Simulation summary

defect chalcopyrite ZnGa2Te4, temperature: 300, bands: hse06, carriers: holes, doping: 19 by AMSET (r2SCAN's bands fitted to HSE06's, with spin-orbit coupling) => share of polar phonons in the pure crystal's scattering of holes at 300 K 81 %, rate at which polar phonons scatter holes in the pure crystal at 300 K 36.4 per ps, Seebeck coefficient with 10¹⁹ holes per cm³ at 300 K by AMSET 282 μV/K
GaN, temperature: 300, carriers: holes, doping: 18 by DFT (r2SCAN) => share of polar phonons in the pure crystal's scattering of holes at 300 K 63 %, conductivity with 10¹⁸ holes per cm³ at 300 K by AMSET 7.00 S/cm, holes' deformation potential 2.0 eV, electronic permittivity, as AMSET was given it 5.4, static permittivity, as AMSET was given it 9.9, polar phonon's effective energy 91 meV
monoclinic InTiTaO6 (Pc) by AMSET (r2SCAN's bands fitted to HSE06's, with spin-orbit coupling) => share of polar phonons in the pure crystal's scattering of holes at 300 K 86 %
Li6BeO4 (P42/nmc), temperature: 300, bands: hse06, carriers: holes, doping: 19 by AMSET (r2SCAN's bands fitted to HSE06's, with spin-orbit coupling) => share of polar phonons in the pure crystal's scattering of holes at 300 K 79 %, rate at which polar phonons scatter holes in the pure crystal at 300 K 34.7 per ps, Seebeck coefficient with 10¹⁹ holes per cm³ at 300 K by AMSET 469 μV/K
defect chalcopyrite HgIn2Te4 by AMSET without the carriers' screening of phonons (r2SCAN's bands fitted to HSE06's, with spin-orbit coupling) => share of polar phonons in the pure crystal's scattering of holes at 300 K 90 %
trigonal YAgTe2 (P-3m1), temperature: 300, carriers: holes, doping: 19 by DFT (r2SCAN) => share of polar phonons in the pure crystal's scattering of holes at 300 K 95 %, rate at which polar phonons scatter holes in the pure crystal at 300 K 54.9 per ps, holes' deformation potential 2.1 eV, electronic permittivity, as AMSET was given it 11.2
defect chalcopyrite ZnGa2S4, temperature: 300, bands: hse06, carriers: holes, doping: 19 by AMSET (r2SCAN's bands fitted to HSE06's, with spin-orbit coupling) => share of polar phonons in the pure crystal's scattering of holes at 300 K 78 %, rate at which polar phonons scatter holes in the pure crystal at 300 K 75.7 per ps, Seebeck coefficient with 10¹⁹ holes per cm³ at 300 K by AMSET 406 μV/K
rhombohedral Ca2MgTe2I2 (R-3m), temperature: 300, carriers: holes, doping: 19 by DFT (r2SCAN) => share of polar phonons in the pure crystal's scattering of holes at 300 K 93 %, holes' deformation potential 1.7 eV, electronic permittivity, as AMSET was given it 4.9
tetragonal BeTe (P4/nmm), temperature: 300, bands: hse06, carriers: holes, doping: 19 by AMSET (r2SCAN's bands fitted to HSE06's, with spin-orbit coupling) => share of polar phonons in the pure crystal's scattering of holes at 300 K 77 %, rate at which polar phonons scatter holes in the pure crystal at 300 K 14.7 per ps, Seebeck coefficient with 10¹⁹ holes per cm³ at 300 K by AMSET 168 μV/K
BeICl (I212121), temperature: 300, bands: hse06, carriers: holes, doping: 19 by AMSET (r2SCAN's bands fitted to HSE06's, with spin-orbit coupling) => share of polar phonons in the pure crystal's scattering of holes at 300 K 90 %, rate at which polar phonons scatter holes in the pure crystal at 300 K 71.8 per ps, Seebeck coefficient with 10¹⁹ holes per cm³ at 300 K by AMSET 361 μV/K
tetragonal Li6MgO4 (P4_2/nmc), temperature: 300, bands: hse06, carriers: holes, doping: 19 by AMSET (r2SCAN's bands fitted to HSE06's, with spin-orbit coupling) => share of polar phonons in the pure crystal's scattering of holes at 300 K 82 %, rate at which polar phonons scatter holes in the pure crystal at 300 K 84.7 per ps, Seebeck coefficient with 10¹⁹ holes per cm³ at 300 K by AMSET 501 μV/K
monoclinic Hg2NbCl7 (Cc), temperature: 300, bands: hse06, carriers: holes, doping: 19 by AMSET (r2SCAN's bands fitted to HSE06's, with spin-orbit coupling) => share of polar phonons in the pure crystal's scattering of holes at 300 K 90 %, rate at which polar phonons scatter holes in the pure crystal at 300 K 581.5 per ps, Seebeck coefficient with 10¹⁹ holes per cm³ at 300 K by AMSET 472 μV/K
trigonal Li2Rh2Se3S (P3m1), temperature: 300, bands: hse06, carriers: holes, doping: 19 by AMSET without the carriers' screening of phonons (r2SCAN's bands fitted to HSE06's, with spin-orbit coupling) => share of polar phonons in the pure crystal's scattering of holes at 300 K 87 %, rate at which polar phonons scatter holes in the pure crystal at 300 K 28.1 per ps, Seebeck coefficient with 10¹⁹ holes per cm³ at 300 K by AMSET 474 μV/K